DFT (r2SCAN) run on rhombohedral InAl5N6 in R3, #146, neutral nitrogen-site vacancy (VN) (site 4 of 4), 24-site supercell finished: average outward breathing displacement of the defect's nearest neighbours = 0.045 angstrom, maximum host-atom displacement = 0.051 angstrom
optB88-vdW run on monoclinic WMoSe4 in C2/m, #12, 2D sheet, 3-layer stack finished: IP = 5.17 eV